RuAl (P-6m2) / rSCAN / formation energy: -0.5 eV per atom [measured: RuAl (Pm-3m): formation enthalpy = -120 kJ/mol]
ordered HfS1.5Te0.5 (P3m1), with the lattice vectors of Mo2S3Te / DFT-PBEsol / N(E) within ~0.2 eV of EF: 0.657 states/eV per atom
molybdenum mononitride (I4/mmm) / DFT-PBE (remark: doubtful: it includes the strain energy of another functional's geometry) / total energy with respect to the P63mc structure: 258.0 meV atom⁻¹
AlGa2P3 (I-4m2), under biaxial strain of +3% in the (001) plane / SevenNet-l3i5 (machine-learned potential) / E_strain: 12.18 meV atom⁻¹ / mean in-plane normal stress in the tension-positive convention: 3.083 GPa